DFT-r2SCAN run on W solute at the fcc Ir Σ5 (001) twist boundary, solute concentration per unit boundary area: 1.35 nm⁻² (remark: this method missed its lab check) finished: segregation energy from its most stable site in bulk Ir (negative if bound) (most stable site) = -0.21 eV